Calculated properties

With SCAN, we obtain for ordered Sn0.5Ge0.5Se (110) [Cmc21] (12.5 Å thin film) an ionization potential of 4.91 eV.